We ran optB86b-vdW on r2SCAN geometries on platinum diffusion via vacancies in NiSi (nickel monosilicide) (Pnma) (starting pair Pt_Si–V_Si, lowest pair with Pt at Ni's site, cell axes with b < a < c) (remark: the same calculation in r2SCAN missed its lab check; may not be converged with the cell's size) and found that its activation energy for diffusion with a frozen-in vacancy concentration is 1.08 eV. When a C atom (in C2H6Al; bonded to 3 H and Al, and to Zn of the surface) of the adsorbed product of the step AlMe3 → AlMe2* + Me* on wurtzite (B4) ZnO with a bare (10-10) surface (adsorption density 0.75 nm⁻²) is calculated with r2SCAN+rVV10 (remark: the product may have lower forms), the minimum C–H bond length is 1.10 Å, the maximum bond distance r_max(C–H) is 1.11 Å, the bond distance R(C–Al) is 2.07 Å, the C(adsorbate)-Zn(surface) bond distance is 2.26 Å and the height z (z = 0 at the top heavy atom of the adsorbate-free surface) is 2.1 Å.